We ran HSE06 on monoclinic LaY3O8 (space group Cm) and found that its max. Γ phonon freq. (computed cell) is 919.0 cm-1 and its excess enthalpy over a mechanical mixture of Amm2 LaO2 and Amm2 YO2 is 5.305 meV atom⁻¹.

We ran r2SCAN on monoclinic MgV2S2O4 (space group C2/m) and found that its max. Γ phonon freq. (computed cell) is 878.8 cm-1 and its excess enthalpy over a mechanical mixture of C2/m MgV2O6 and C2/m MgV2S6 is 10.66 meV atom⁻¹.

We ran r2SCAN+D3(BJ) on monoclinic Ba2Sr2CaO5 (space group Cm) and found that its max. Γ phonon freq. (computed cell) is 370.1 cm-1.

We ran r2SCAN on triclinic ZnInAlSeS3 (space group P1) and found that its max. Γ phonon freq. (computed cell) is 441.3 cm-1 and its excess enthalpy over a mechanical mixture of I-4 ZnInAlS4 and I-4 ZnInAlSe4 is 3.068 meV atom⁻¹.